the reaction Hf(NH)I3* + H* → Hf(NH)I2* + HI* on Hf/N-terminated HfN(100) by rev-vdW-DF2 (remark: freeing the products takes more than this barrier; a reactant or product has no intact minimum) → Hf-I distance in the transition state (breaking bond) 3.68 Å, I-H distance in the transition state (forming bond) 1.81 Å, magnitude of the transition state's imaginary frequency (rigid slab) 51 cm-1, net Bader charge on the adsorbate in the transition state -1.09 e, zero-point correction to the forward barrier -0.05 eV